DFT results

r2SCAN-D4/SMD//B3LYP-D4 with no outer waters and a literature proton hydration energy gives the aqueous half-reaction [MoO3(OH)]⁻ + 2 H2O + e⁻ ⇌ [MoO(OH)5]²⁻ (remark: the same calculation in ωB97M-V/SMD missed its lab check; the method's mean absolute error on like measurements is 0.26 V) an E⁰ vs. standard hydrogen electrode of -1.89 V. RPBE//r2SCAN+rVV10 gives the reaction Al* + 3 F* + Hhfac(g) → Al vacancy + AlF2(hfac)(g) + HF(g) at a top Al atom (originally bonded to 4 F and 2 O) on AlOF in amorphous form (in a rebuilt form of the surface, 1.39 nm² cell) (remark: r2SCAN+rVV10 missed its lab check on which materials etch; one site of one small amorphous model) an overall reaction energy per atom removed of 2.39 eV. ωB97M-V//r2SCAN+rVV10 gives the reaction O-H* + O-HfCl3* → (O)2HfCl2* + HCl (later ligand exchange; following O-H* + HfCl4 → O-HfCl3* + HCl; the grafted Hf is bonded to two O and one OH of the surface; one surface proton has also moved) on hydroxylated monoclinic HfO2(001) surface with a bridging OH density of 7.6 nm⁻² (1.06 nm² cell) (remark: not checked against measurements; may be largely strain) a reaction energy with products at infinite separation of 1.99 eV, a reaction energy with products still adsorbed of 1.51 eV and a desorption energy of the gas-phase product of 0.48 eV. r²SCAN predicts that a Ga atom (bonded to 5 O; to 4 O without the defect; 2.93 Å from the defect) at interstitial H (charge -1; as a hydroxyl; nearest metals Ga at 2.3 Å, Ga at 2.5 Å, Ga at 2.6 Å, Ga at 2.9 Å and Ga at 3.2 Å) in amorphous Ga2O3 (remark: not checked against measurements; a learned potential made the glass; metals trap two of the electrons, and in HSE06 such forms are almost never as stable as charge +1; includes a lasting rearrangement of the glass; without the cell's charged background, about 0.2 eV higher per unit of positive charge; with the core hole its sign may differ) has an initial-state Ga 1s core-level shift (CLS) from the mean Ga binding energy in the defect-free film of -0.38 eV and an initial-state Ga 1s core-level binding energy shift relative to the same atom in the defect-free structure of -0.61 eV. vdW-DF2 predicts that 1,2,4-triazole adsorbed on Mo(110), with half a layer of O in threefold hollows (2×1) (coverage 0.89 per nm², intact) (remark: not checked against measurements) has an energy of adsorption, negative when adsorption is favorable of -1.00 eV. optB88-vdW//r2SCAN+rVV10 predicts that bis(ethylcyclopentadienyl)ruthenium adsorbed on a full inhibitor layer of methanesulfonic acid (bound by MeSO3H + OH* → CH3SO3* + H2O; 3.4 per nm²) on amorphous SiO2 surface bearing 4.1 OH groups per nm² (1.45 nm² cell) (remark: not checked against measurements; one patch of a glass that a learned potential made; the slab has a lower form) has a molecular adsorption energy (negative if bound) of -1.00 eV. HSE predicts that O-site vacancy in 1:5 In:Ga amorphous oxide (cation atomic ratio) (mean over samples) (remark: a learned potential made the glass; not checked against measurements; the RPA puts such levels lower in energy) has a trap depth below EC of the (+2/0) level, with the energetically preferred site taken for each charge of 0.07 eV. ωB97M-V//ωB97X-D3(BJ) gives the gas-phase dissociation HfCl(OMe)⁺ → Hf(OMe)⁺ + Cl (remark: not checked against measurements) a ΔE of dissociation at 0 K of 4.38 eV.